With BLYP, we obtain for InGaAl2P4 (space group I-4) a highest zone-centre vibration of the computed cell of 412.3 cm⁻¹ and an energy of mixing from InAlP2 and GaAlP2 in the I-42d structure of 8.163 meV/atom. Calculations on Ba3Sr3AsP2Br3 (space group Cm, no. 8) with DFT-r2SCAN yield a highest zone-centre vibration of the computed cell of 229.8 cm⁻¹ and an energy of mixing from BaSrPBr and BaSrAsBr in the R3m structure of 0.534 meV/atom.